First-principles data

| Compound | Case | Functional | Remark | out-of-plane electric field Ez inside the film (negative if antiparallel to P) [MV/cm] |
|---|---|---|---|---|
| polar Pca2_1 Hf₀.₅Zr₀.₅O₂(001) slab between the (110) faces of two tungsten electrodes shorted together | 8 cation layers thick, ordered alloy, bcc W strained to match the film, abrupt interfaces, single domain, polarization relative to cubic fluorite, 1/2 extra H per outermost cation at the top interface, P pointing toward that interface | TASK on r2SCAN+rVV10 geometries | not checked against measurements | 1.9 |